Simulation summary

samarium palladium phosphide SmPd₂P₂ [I4/mmm] by r2SCAN => ΔEf -1.05 eV per atom
actinium gold silicide Ac₃Au₂Si₂ [C2/m] by r2SCAN => ΔEf -0.79 eV per atom
Na₃YCl₆ (sodium yttrium chloride) [P3̄1c] by r²SCAN+rVV10 => ΔEf -2.36 eV per atom
mercury cadmium chloride HgCd₂Cl₆ [R3̄m] by r²SCAN+rVV10 => ΔEf -1.22 eV per atom
GeTa2Se2 [R3m] by r²SCAN+rVV10 => ΔEf -0.61 eV per atom
KSbO3 [R-3] by rev-vdW-DF2 => ΔEf -1.71 eV per atom
potassium copper sulfide KCu₃S₂ [C2/m] by r2SCAN => ΔEf -0.57 eV per atom
Nd4HfTi3O14 [R-3m] by r2SCAN => ΔEf -3.61 eV per atom
LuRe2BC [Cmcm] by r2SCAN => ΔEf -0.45 eV per atom
ThSnF8 [Pm] by r²SCAN+rVV10 => ΔEf -3.50 eV per atom
Br1 C1 Pa1 [P4/nmm] by r²SCAN+D4 => ΔEf -1.14 eV per atom
calcium iridium aluminum silicide Ca₄IrAl₃Si₂ [Amm2] by r2SCAN => ΔEf -0.49 eV per atom
rock-salt niobium mononitride by r²SCAN+rVV10 => ΔEf -1.19 eV per atom; vs observed: NbN (ε, hexagonal, P63/mmc): formation enthalpy -236.6 kJ/mol, or -1.226 eV/atom
Mg1 Na3 Sb1 Te1 [P4/nmm] by r²SCAN+rVV10 => ΔEf -0.86 eV per atom
nickel palladium arsenide NiPd₂As₂ [Ibam] by r2SCAN => ΔEf -0.38 eV per atom
AlB2-type PuB2 [P6/mmm] by PBE => ΔEf -0.43 eV per atom
Ni₃S₄ (trinickel tetrasulfide) [P3̄m1] by PBE => ΔEf -0.25 eV per atom; vs observed: Ni3S4 (Fd-3m): formation enthalpy -301.2 kJ/mol (298 K)
Cd1 O6 Sb2 [P3̄1m] by r²SCAN+rVV10 => ΔEf -1.60 eV per atom
cesium zinc oxide Cs₂ZnO₂ [I4/mmm] by r²SCAN+rVV10 => ΔEf -1.45 eV per atom
Ag1 Br1 Po2 [P2₁/c] by r²SCAN+rVV10 => ΔEf -0.20 eV per atom
tantalum tungsten boride TaW₃B₄ [Amm2] by r2SCAN => ΔEf -0.50 eV per atom
intermetallic LaMgGa [P6̄2m] by r2SCAN => ΔEf -0.55 eV per atom
K2ZnI4 [P21/m] by r²SCAN+rVV10 => ΔEf -1.26 eV per atom
calcium platinum oxide Ca₄PtO₆ [C2/m] by r2SCAN => ΔEf -2.50 eV per atom